DFT results

Compound; Symmetry; System; Theory; Remark; Result
monoclinic zirconium dioxide; P2₁/c, no. 14; Si substituting for Zr, charge 0, C1 symmetry, local vibrational mode: the 3rd highest of 3; r2SCAN meta-GGA; "the structure may be metastable in r2SCAN; may lie within the host's longitudinal optical band"; "share of the mode's kinetic energy (on the defect's Si) 0.35; share of the mode's kinetic energy (on an O 1.66 Å from the defect's Si) 0.22; share of the mode's kinetic energy (on an O 1.67 Å from the defect's Si) 0.18; share of the mode's kinetic energy (on an O 1.71 Å from the defect's Si) 0.12"
amorphous Al₂O₃ surface at a coverage of 7.2 F atoms per nm²; -; "C atom (bonded to 3 H and C; one of 2 alike) of intact adsorbed acetylacetone (enol), areal coverage of 0.90 per square nanometer"; HSE06 ΔSCF on r2SCAN+rVV10 geometries; "not checked against measurements; one small patch, and a learned potential made the glass; the surface is metastable, as it has a lower form"; core-level C 1s binding-energy shift (relative to C bonded to 3 H and C in gaseous Hacac, 1.50 Å from its heavy neighbour) 0.72 eV
reaction Ti(N(CH3)2)(Cp)* → Ti(Cp)* + N(CH3)2* on Si-terminated C54-TiSi2(111); -; -; r2SCAN+rVV10//rev-vdW-DF2; the same calculation in rev-vdW-DF2 missed its lab check; activation barrier from the adsorbed reactant 0.47 eV
rutile (titanium dioxide); -; W substituting for Ti, charge +1, spin 1/2, about D2h symmetry, nucleus: O with 2 Ti at 1.96 to 2.00 Å and 1 W at 1.98 Å, 1.98 Å from the atom with the most spin, mean of 4 alike; HSE06 hybrid DFT; -; "principal ¹⁷O hyperfine value (smallest in size) 9.30 MHz; principal ¹⁷O hyperfine value (middle in size) -9.66 MHz; principal ¹⁷O hyperfine value (largest in size) 9.99 MHz; core-polarization part of the isotropic ¹⁷O hyperfine coupling 2.39 MHz"
V₂GaC; P6₃/mmc, no. 194; -; GGA-PBEsol; not checked against measurements; "ballistic conductance per area (across the (0001) plane) 0.461 ×10¹⁵ S/m²; ballistic conductance per area (across the (10-10) plane) 0.695 ×10¹⁵ S/m²; ballistic conductance per area (across the (11-20) plane) 0.698 ×10¹⁵ S/m²; ballistic conductance per area (across the (10-11) plane) 0.694 ×10¹⁵ S/m²; ballistic conductance per area (mean over all planes) 0.641 ×10¹⁵ S/m²"
NbBe12; I4/mmm; r2SCAN structure; r2SCAN meta-GGA; -; mean Fermi velocity 7.24 ×10⁵ m/s
MgCp2 adsorbed on 4H-SiC(0001), with one OH on each top Si atom; -; intact molecule, surface coverage 1.02 nm^-2; r2SCAN+rVV10; "not checked against measurements; an idealized termination"; adsorption energy (negative if bound) -0.50 eV
rhombohedral aluminium fluoride; -; interstitial Cu; r2SCAN with HSE06 band edges; "a lower state may be missing; an unsure finite-size correction"; "zero phonon line (electron capture at charge +2) 7.65 eV; relaxation energy (electron capture at charge +2) 1.91 eV; mean phonon energy (electron capture at charge +2) 60 meV; lower bound on the Huang Rhys factor (electron capture at charge +2) 31.7; classical barrier to nonradiative capture (electron capture at charge +2) 4.31 eV; emission width at 300 K (electron capture at charge +2) 0.88 eV"
aqueous species C₃H₄N₂; -; "singlet, protonated at ring N; ligand, in any protonation state: imidazole"; ωB97M-V/SMD//B3LYP-D4 with 12 explicit outer waters; -; mean total intrinsic atomic orbital charge on the outer waters -0.07 e
antipolar orthorhombic (Pbca) ZrO2 with Sc on 6.25% of the cation sites and compensating vacancies on 1.56% of the O sites; -; clamped to the polar phase's (111) plane at -3% biaxial strain, in its own lowest orientation, one quasi-random Zr30Sc2O63 cell; DFT-LDA; not checked against measurements; calculated band gap (counting any defect levels) 3.28 eV
electron-impact fragmentation of PbBr₂ gas into the cation PbBr⁺ and the atomic anion Br⁻; -; -; B2GP-PLYP-D3(BJ)//ωB97X-D3(BJ); not checked against measurements; thermochemical threshold energy at 0 K 6.97 eV
ML α-In₂Se₃; -; at +2% biaxial strain, in a form with sixfold metals and the middle anion centred (AbCaB), on the polar form's lattice; r2SCAN meta-GGA; not checked against measurements; energy relative to the polar form 235.76 meV per 5-atom cell
aqueous cleavage of the Si-H bond of Si(OSiH3)2(SiH3)-H (a cluster model of silicon's native oxide) by water; -; microsolvated by 3 additional waters, in pure water, associative channel; LC-ωPBE-D3(BJ)/SMD//B3LYP-D4; this method missed its lab check; "Gibbs energy barrier at 25 °C (largest rise from the reactants or any minimum reached first) 95.3 kJ/mol; log10 of the Eyring rate per bond in s⁻¹ (25 °C, in pure water) -3.9"
Dy₂O₃ (dysprosia); Ia3̄, no. 206; P substituting for Dy, Wyckoff 8a site, 6-fold coordinated by O, mean neighbour distance 2.28 Å; r2SCAN meta-GGA; -; "Bader charge of the P atom (defect charge +2) 3.85 e; Bader charge of the P atom (defect charge 0) 2.25 e"
the gas-phase ion-pair formation e⁻ + Mo(C6H6)(CO) → Mo(CO)⁻ + C6H6⁺ + e⁻; -; -; B2GP-PLYP-D3(BJ)//ωB97X-D3(BJ); "not checked against measurements; the double hybrid and the other functionals disagree; a ground state's spin is unsure"; thermochemical threshold energy at 0 K 11.63 eV
OH-containing amorphous SiO₂ (OH/Si molar ratio 1/6, cell composition Si₃₆O₇₅H₆); -; one Xe atom, transition-state structure in one cell's limiting constriction, whose centre lies 1.1 Å from the nearest atom of the undistorted network, shortest contact 2.69 Å from guest Xe to host H; r2SCAN+rVV10; the glass is a bond-switching model; "harmonic wavenumber of the guest with the glass held still (highest mode) 130 cm-1; harmonic wavenumber of the guest with the glass held still (2nd highest mode) 70 cm-1"
H/Si(100)-(2×1) (1 H per dimer atom) + HF (1.7 nm⁻²); -; recoil ejection of F from the surface, 1.18 nm² slab at 0 K, F launched along the outward normal from 0.13 Å below the top atom, 1 bond to substrate Si; HSE06 on r2SCAN geometries; the same calculation in r2SCAN missed its lab check on differences between elements' cohesive energies; frozen-atom removal energy (to take neutral F far away with every atom frozen) 6.16 eV
cyclo-CH(CH₂CH₃)CH₂CH₂CH₂CH₂ adsorbed on Ir(211); -; -; r2SCAN+rVV10//rev-vdW-DF2; the same calculation in rev-vdW-DF2 missed its lab check on binding energies; "harmonic free energy of adsorption at 10 Pa (200 °C) -0.05 eV; harmonic free energy of adsorption at 10 Pa (300 °C) 0.22 eV; harmonic free energy of adsorption at 10 Pa (400 °C) 0.48 eV"
reaction Ti(CH3CH(CH3)OH)(CH3CH(CH3)O)(NH)* → Ti(CH3CH(CH3)O)(NH)* + CH3CH(CH3)OH* on N/Ti-terminated TiN(100); -; -; RPBE//rev-vdW-DF2; -; activation barrier from the adsorbed reactant 0.37 eV
perovskite SrTiO₃:Ge (1 Ge_Ti per 4 f.u.); -; P4/m phase, no external stress; r2SCAN+rVV10; not checked against measurements; "effective coordination number of Ge 6; largest displacement of Ge from its ideal site 0.00 Å; mean bond length of Ti 1.947 Å; shortest bond of Ti 1.931 Å; effective coordination number of Ti 6; largest displacement of Ti from its ideal site 0.00 Å"
amorphous In-Ga-Zn oxide (In:Ga:Zn = 2:1:2); -; In atom (bonded to 5 O at 2.03 to 2.28 Å), defect-free, quenched sample 4; r2SCAN with semicore states; "such values missed their lab check, which had only other elements; a learned potential made the glass"; quadrupole coupling C_Q of ¹¹⁵In -396 MHz
gas-phase reaction Co(MeCp)(chd) → Co(MeCp) + chd; -; chd: 1,3-cyclohexadiene; ωB97M-V//PBE0-D3(BJ); "not checked against measurements; unsure, as CCSD(T) disagrees"; "bond dissociation enthalpy at 298 K 227.9 kJ/mol; Gibbs energy of reaction at 298 K and 1 bar 166 kJ/mol; Gibbs energy of reaction at 500 K and 1 bar 122 kJ/mol; Gibbs energy of reaction at 700 K and 1 bar 78 kJ/mol"
monoclinic HfO2; P21/c; Si on Hf's site, charge +1, spin 1/2, about C1 symmetry, nucleus: O with 1 Si at 1.79 Å and 2 Hf at 2.39 to 2.51 Å, 2.19 Å from the atom with the most spin; HSE06 hybrid DFT; -; net p spin on the atom (in its PAW sphere) 0.385 electrons
otherwise H-terminated Si(110); -; reaction Br* + H* → HBr(g) (recombinative desorption) at two bonded surface atoms (Si-Br and Ge-H), 1.25 nm² surface cell; RPBE//r2SCAN+rVV10; r2SCAN+rVV10 missed its lab check on barriers; "activation barrier 2.10 eV; reverse barrier (from the adsorbed products) 0.03 eV; overall barrier (largest rise from any state to a later one, desorption included) 2.10 eV"
AlSb; F-43m; antiphase boundary on (110), under 3% compressive strain along the plane's normal, counting the work against that constant stress; LDA on r2SCAN geometries; not checked against measurements; fault energy 430 mJ/m²
IrCl(CO)₂* → Ir(CO)₂* + Cl* on Al/Ir-terminated IrAl(110); -; -; harmonic transition-state theory on RPBE//rev-vdW-DF2; -; "log10 of the forward rate constant in s⁻¹ (200 °C) 7.4; log10 of the forward rate constant in s⁻¹ (300 °C) 8.2; log10 of the forward rate constant in s⁻¹ (400 °C) 8.7; log10 of the backward rate constant in s⁻¹ (300 °C, per site at unit coverages) 3.4"
gaseous NiCl2(NCMe); -; name: (acetonitrile)dichloronickel; B2GP-PLYP-D3(BJ)//ωB97X-D3(BJ); the singlet is spin-contaminated, so the true gap is probably about twice this; electronic energy of the singlet relative to the triplet 0.63 eV
wurtzite AlN with Sc on 33.3% of the cation sites; -; stress-free, one quasi-random Al32Sc16N48 cell, single domain; HSE06 hybrid DFT; -; "piezoelectric constant e33 2.53 C/m²; piezoelectric constant e31 -0.74 C/m²; piezoelectric constant e15 -0.23 C/m²; piezoelectric constant e31,f of a clamped film -2.37 C/m²"
In-Ga-Zn oxide (amorphous, 2:1:1 metal atomic ratio); -; "Zn atom (neighbours O at 1.88, 1.89 and 1.90 Å; nearest metal Ga at 2.91 Å; 2.22 Å from the defect) at an O vacancy (charge +2; the missing O was bonded to 2 In and 2 Zn; nearest metals Zn at 2.2 Å, Zn at 2.4 Å, In at 2.5 Å, In at 2.7 Å and Ga at 2.9 Å)"; LAK on r2SCAN geometries; "such values missed their lab check; a learned potential made the glass; includes a lasting rearrangement of the glass"; "quadrupole coupling C_Q of ⁶⁷Zn 61.5 MHz; field-gradient asymmetry η 0.10"
In-Ga-Zn oxide (amorphous, 5:1:6 metal atomic ratio); -; "O atom (bonded to 2 In and 2 Zn; 2.75 Å from the defect) at interstitial H (charge -1; as a hydroxyl; nearest metals In at 2.6 Å, In at 2.7 Å, In at 2.7 Å, Zn at 2.8 Å and Ga at 2.9 Å)"; LAK on r2SCAN geometries; "such values missed their lab check; a learned potential made the glass; metals trap two of the electrons, and in HSE06 such forms are almost never as stable as charge +1; includes a lasting rearrangement of the glass"; quadrupole coupling C_Q of ¹⁷O 1.73 MHz
loss of H⁺ from [AuCl(H₂O)₃]²⁺ to form [AuCl(OH)(H₂O)₂]⁺ in aqueous solution; -; -; DLPNO-CCSD(T)/CBS//B3LYP-D4 plus ωB97M-V/SMD solvation with no outer waters and a literature proton hydration energy; "the same calculation in ωB97M-V/SMD missed its lab check; the method's mean absolute error on like measurements is 4.4 log units"; pKa at 25 °C -15.3
In–Sb pair (neutral atoms, isolated); -; lowest state found, impact parameter b = 0, vs. Ecm; scalar-relativistic Hartree-Fock; not checked against measurements; "distance of closest approach (at 1 eV) 2.319 Å; distance of closest approach (at 3 eV) 2.115 Å; distance of closest approach (at 10 eV) 1.827 Å; distance of closest approach (at 30 eV) 1.538 Å; distance of closest approach (at 100 eV) 1.244 Å; distance of closest approach (at 300 eV) 0.997 Å"